First-principles data

Compound  System  Functional  Remark  Result
(0001) surface of β-Si₃N₄ terminated by OH (6.0 nm⁻²) and NH (6.0 nm⁻²)  etch step (*N)2(*NH)Si(OH) + HF(g) → (*N)2SiF(OH)···*NH2 (HF adding across the Si-N back bond (to *NH), with a neighbouring group of the surface as the proton's relay), periodic slab with a lateral area of 1.50 nm²  r²SCAN+rVV10  the surface is metastable, as it has a lower form; charges from the smooth valence density  total Bader charge of the gas-derived atoms in the adsorbed product state -0.22 e
a-SiO₂ with a surface Si-CH₃ concentration of 4.1 × 10¹⁴ cm⁻²  etch step (*O)2Si(CH3)2 + HF(g) → (*O)SiF(CH3)2 + *OH (HF breaking the Si-O back bond), Si center, neighbors before reaction O (1.64 Å), O (1.65 Å), C (1.84 Å) and C (1.85 Å), scission of the 1.65 Å bond, 1.45 nm² cell  r²SCAN+rVV10  one patch of a glass that a learned potential made; one site of one small amorphous model; charges from the smooth valence density  net Bader charge on the atoms originating from the gas at the transition state -0.11 e
fluorinated α-Al2O3(0001), with 15.3 bridging F per nm²  etch step *AlF3 + HF(g) → *AlF3-F + H (on 1 O) (HF splitting its H-F bond), 1.37 nm² cell  r²SCAN+rVV10  charges from the smooth valence density  net Bader charge on the atoms originating from the gas at the transition state -0.13 e
SnO₂(110) (rutile, P4_2/mnm, clean surface)  etch step CH3Cl(g) → CH3 (on 1 O) + Cl (on 1 Sn) (CH3Cl breaking its C-Cl bond), periodic slab with a lateral area of 1.29 nm²  r²SCAN+rVV10  sensitive to the slab's thickness; charges from the smooth valence density  net Bader charge on the atoms originating from the gas at the transition state 0.01 e; total Bader charge of the gas-derived atoms in the adsorbed product state 0.02 e